According to r²SCAN, NiTaSi in F-43m, No. 216 (-1% equibiaxial strain in (001)) has a DOS within ~0.2 eV of E$_{F}$ of 0.687 states/eV per atom, a ⟨v$_{F}$⟩ of 4.021 10⁵ m/s, a directionally averaged bare plasma frequency of 4.753 eV, a basal-plane Drude plasma energy ħω_p of 4.804 eV, a Drude plasma frequency for light polarized along c of 4.647 eV and a (ρλ)_avg over directions of 9.457 10⁻¹⁶ Ω m².
According to rev-vdW-DF2, YMg$_{3}$ in Pm-3m, No. 221 has a calculated band-gap energy of 0.00 eV.